When In_Bi in Ti6ZnBi intermetallic in Pm-3 (1 in 4) is calculated with PET-OMAD-S (machine-learned potential), the energy of substitution is 0.10 eV.
We ran r2SCAN+SOC on the (101) surface of RhAl8 in I4/mmm (10.7 Å film) and found that its electron work function is 4.27 eV.
We ran rev-vdW-DF2 on As substituting for Se (next to 3 Ti) in TiMoSe2Te2 in P3m1 (1 in 8) and found that its DOS near E_F (about ±0.4 eV) is 0.417 states/eV per atom.
When Ti substituting for Mo (next to 4 Mo and 4 Nb) in Nb7Mo5 in Cmmm (1 in 10) is calculated with r2SCAN, the DOS near E_F (about ±0.4 eV) is 0.930 states/eV per atom.
When neutral Si_Fe (14-fold site) in Fe12B5Si in Immm (36-atom cell) is calculated with PBEsol, the DOS near E_F (about ±0.4 eV) is 1.025 states/eV per atom, the spin polarization around the Fermi energy is -2.54 %, the total spin moment per cell is 5.92 μB and the highest spin magnetic moment among all atomic sites is 0.981 μB.
When a neutral Mg interstitial in Mg2Cd3Zn3O8 in Pm (32-atom cell) is calculated with GW (G₀W₀@r2SCAN), the theoretical maximum bandgap in the neighbourhood of the Fermi energy is 1.450 eV and the theoretical electronic gap between occupied and empty levels is 1.450 eV.
We ran r2SCAN+SOC on LaPd8In2 intermetallic in P-1 and found that its theoretical energy gap is 0.00 eV.
We ran PBEsol on Pt substituting for Pd in Hf2PdAg3 in P4mm (1 in 4) and found that its a is 3.477 Å, its lattice constant c is 8.726 Å, its avg. dopant–NN distance (10 neighbors) is 2.845 Å and its relative change in mean atomic volume is 0.139 %.